Computed values

When rhombohedral Ba<sub>2</sub>SbAt (space group No. 166) is calculated with r2SCAN+rVV10, the Sb quadrupolar coupling magnitude is 59.7 MHz, the max. NQR freq. (Sb) is 17.9 MHz, the electric field gradient V<sub>zz</sub> at At is -6.67 ×10²¹ V/m² and the At quadrupolar asymmetry parameter η<sub>Q</sub> is 0.00.

When tetragonal La-Cu-Al compound LaCuAl<sub>5</sub> (space group No. 123) is calculated with r²SCAN, the Cu quadrupolar coupling magnitude is 3.87 MHz and the max. NQR freq. (Cu) is 1.93 MHz.

We ran r2SCAN+rVV10 on RbCeAlS4 (space group P21/m) and found that its Al quadrupolar coupling magnitude is 4.49 MHz and its max. NQR freq. (Al) is 1.25 MHz.

We ran r²SCAN on tetragonal Ca-La-Sn compound CaLaSn (space group No. 129) and found that its La quadrupolar coupling magnitude is 10.1 MHz, its max. NQR freq. (La) is 2.16 MHz, its electric field gradient V<sub>zz</sub> at Sn is 2.29 ×10²¹ V/m² and its Sn quadrupolar asymmetry parameter η<sub>Q</sub> is 0.00.

We ran r²SCAN on cubic Sc-Mg-Co compound Sc<sub>3</sub>Mg<sub>3</sub>Co (space group No. 227) and found that its Co quadrupolar coupling magnitude is 1.63 MHz and its max. NQR freq. (Co) is 0.350 MHz.

When trigonal barium niobium vanadium oxide (BaNbV<sub>2</sub>O<sub>8</sub>) (space group No. 164) is calculated with r2SCAN+U, the Nb quadrupolar coupling magnitude is 9.48 MHz, the max. NQR freq. (Nb) is 1.58 MHz, the electric field gradient V<sub>zz</sub> at V is -0.26 ×10²¹ V/m², the V quadrupolar asymmetry parameter η<sub>Q</sub> is 0.00, the V quadrupolar coupling magnitude is 0.322 MHz and the max. NQR freq. (V) is 0.069 MHz.

When monoclinic rubidium calcium copper hydride (RbCaCuH<sub>4</sub>) (space group No. 11) is calculated with r²SCAN, the Ca quadrupolar coupling magnitude is 1.33 MHz, the max. NQR freq. (Ca) is 0.283 MHz, the electric field gradient V<sub>zz</sub> at Cu is -2.05 ×10²¹ V/m², the Cu quadrupolar asymmetry parameter η<sub>Q</sub> is 0.54, the Cu quadrupolar coupling magnitude is 10.9 MHz and the max. NQR freq. (Cu) is 5.71 MHz.

We ran r2SCAN+rVV10 on triclinic C<sub>7</sub>H<sub>7</sub>ClN<sub>2</sub>S (space group No. 2) and found that its Cl quadrupolar coupling magnitude is 68.3 MHz and its max. NQR freq. (Cl) is 34.2 MHz.